With PBEsol, we obtain for Ge on Rh's site at the 1/2⟨110⟩ edge dislocation in Rh (space group Fm-3m) (Burgers vector 1/2⟨110⟩, line along ⟨112⟩, glide plane (111), one defect per 9.3 Å of line) a Ge nearest-neighbour distance at the dislocation core of 2.48 Å, a Löwdin Q(Ge), core site of -0.35 e, a separation between the most favourable binding site and the centre of the dislocation core of 3.8 Å and a Voronoi excess volume of its most favourable core site before segregation of -2.2 %.